[r2SCAN meta-GGA] cubic Ca3Hg3Sb4 (space group I-43d, no. 220): ρ_calc = 7.29 g/cm3, E_hull (compound itself excluded from the hull) = 58 meV atom⁻¹, E_coh per atom = 2.39 eV per atom
[r2SCAN+rVV10] monoclinic Sr2HgSbO6 (space group C2/m, no. 12): ρ_calc = 6.94 g/cm3, E_hull (compound itself excluded from the hull) = 93 meV atom⁻¹, E_coh per atom = 4.44 eV per atom
[r2SCAN+D4] TaSiTe (space group P4/nmm): ρ_calc = 8.80 g/cm3, E_hull (compound itself excluded from the hull) = 57 meV atom⁻¹, Fermi-level density of states = 0.38 per eV per atom
[r2SCAN+U] TlCuO (space group I4/m): ρ_calc = 7.82 g/cm3, E_hull (compound itself excluded from the hull) = 17 meV atom⁻¹
[r2SCAN meta-GGA] cubic Ba4Tc6O19 (space group I23, no. 197): ρ_calc = 5.81 g/cm3, E_hull (compound itself excluded from the hull) = 55 meV atom⁻¹, E_coh per atom = 5.55 eV per atom
[HSE06 hybrid DFT] tetragonal ordered Zr0.5Ti0.5RuRhAl (space group P4mm, no. 99): ρ_calc = 8.62 g/cm3, E_hull (compound itself excluded from the hull) = 9 meV atom⁻¹
[rev-vdW-DF2] orthorhombic HfGeTe4 (space group Pmn2_1, no. 31): ρ_calc = 6.51 g/cm3, E_hull (compound itself excluded from the hull) = 25 meV atom⁻¹ [experiment: HfGeTe4 (orthorhombic, Cmc21): density 7.35 g/cm³ (113 K, X-ray density)]
[vdW-DF3-opt2] hexagonal Ba3Pd3Al2 (space group P-62m, no. 189): ρ_calc = 5.60 g/cm3, E_hull (compound itself excluded from the hull) = 96 meV atom⁻¹, Fermi-level density of states = 0.63 per eV per atom
[r2SCAN meta-GGA] YPd (space group Cmcm): ρ_calc = 7.27 g/cm3, E_hull (compound itself excluded from the hull) = -62 meV atom⁻¹, E_coh per atom = 5.03 eV per atom, Fermi-level density of states = 0.65 per eV per atom
[r2SCAN+U] rhombohedral FeAlO3 (space group R3c, no. 161): ρ_calc = 4.68 g/cm3, E_hull (compound itself excluded from the hull) = 28 meV atom⁻¹
[r2SCAN meta-GGA] hexagonal Mn2BiTe (space group P-6m2, no. 187): ρ_calc = 7.55 g/cm3, E_hull (compound itself excluded from the hull) = 99 meV atom⁻¹, E_coh per atom = 2.98 eV per atom, Fermi-level density of states = 0.26 per eV per atom
[r2SCAN+rVV10] Mo2SiSe4S2 (space group P-3m1): ρ_calc = 5.59 g/cm3, E_hull (compound itself excluded from the hull) = 32 meV atom⁻¹, E_coh per atom = 4.48 eV per atom
[DFT (PBEsol)] rhombohedral YTh3C2As2 (space group R-3m, no. 166): ρ_calc = 9.16 g/cm3, E_hull (compound itself excluded from the hull) = 28 meV atom⁻¹, Fermi-level density of states = 0.24 per eV per atom
[r2SCAN meta-GGA] tetragonal PaBeCSb (space group P4/nmm, no. 129): ρ_calc = 8.31 g/cm3, E_hull (compound itself excluded from the hull) = 160 meV atom⁻¹, E_coh per atom = 5.38 eV per atom
[r2SCAN meta-GGA] rhombohedral RbBaTiNbO6 (space group R3m, no. 160): ρ_calc = 5.71 g/cm3, E_hull (compound itself excluded from the hull) = 28 meV atom⁻¹, E_coh per atom = 6.14 eV per atom
[r2SCAN meta-GGA] rhombohedral gallium(III) oxide (space group R-3, no. 148): ρ_calc = 6.25 g/cm3, E_hull (compound itself excluded from the hull) = 79 meV atom⁻¹, E_coh per atom = 4.85 eV per atom [experiment: Ga2O3 (C2/m): cohesive energy 4.94 eV per atom (heats of formation); Ga2O3 (α, R-3c): density 6.46 g/cm³]
[r2SCAN meta-GGA] monoclinic SrAl2GeO6 (space group P2_1/c, no. 14): ρ_calc = 4.46 g/cm3, E_hull (compound itself excluded from the hull) = 31 meV atom⁻¹, E_coh per atom = 5.88 eV per atom
[r2SCAN meta-GGA] cubic HfNi2Zn (space group Fm-3m, no. 225): ρ_calc = 11.06 g/cm3, E_hull (compound itself excluded from the hull) = 18 meV atom⁻¹, E_coh per atom = 4.70 eV per atom, Fermi-level density of states = 0.58 per eV per atom
[r2SCAN meta-GGA] rhombohedral HfMoC2 (space group R-3m, no. 166): ρ_calc = 10.99 g/cm3, E_coh per atom = 7.33 eV per atom, Fermi-level density of states = 0.305 per eV per atom
[r2SCAN+rVV10] SnGe4Te5 (space group R3m): ρ_calc = 6.20 g/cm3, E_hull (compound itself excluded from the hull) = 28 meV atom⁻¹, E_coh per atom = 3.31 eV per atom
[r2SCAN meta-GGA] monoclinic Hf2Rh5PtB (space group Cm, no. 8): ρ_calc = 13.74 g/cm3, E_hull (compound itself excluded from the hull) = 136 meV atom⁻¹, E_coh per atom = 6.57 eV per atom, Fermi-level density of states = 0.88 per eV per atom
[r2SCAN meta-GGA] monoclinic InGa2Se4 (space group Cc, no. 9): ρ_calc = 4.86 g/cm3, E_hull (compound itself excluded from the hull) = 28 meV atom⁻¹, E_coh per atom = 3.27 eV per atom
[r2SCAN+D3] Te2Se (space group C2): ρ_calc = 5.87 g/cm3, E_hull (compound itself excluded from the hull) = -8 meV atom⁻¹
[r2SCAN+rVV10] rhombohedral BeSiTe2 (space group R3m, no. 160): ρ_calc = 4.68 g/cm3, E_hull (compound itself excluded from the hull) = 189 meV atom⁻¹, E_coh per atom = 3.51 eV per atom, Fermi-level density of states = 0.07 per eV per atom